DFT results

Calculations on the Ti–H complex (Ti_Al–H_i) in aluminum nitride (charge state -1, total spin 1/2, point group approx. Cs) with HSE06 yield a total aluminum spin population of 0.04 electrons, a total hydrogen spin population of 0.04 electrons, a total nitrogen spin population of 0.08 electrons and a total titanium spin population of 0.84 electrons.
Calculations on the Hf–vacancy complex (HfAl–VAl) in theta-alumina (C2/m, #12) (defect charge -1, electron spin 1/2, sites Al (CN 4, ⟨Al–O⟩ = 1.77 Å) and Al (CN 6, ⟨Al–O⟩ = 1.93 Å), point symmetry close to Cs) with PBEsol on HSE06 geometries yield a total aluminum spin population of -0.01 electrons, a total hafnium spin population of 0.00 electrons and a total oxygen spin population of 1.01 electrons.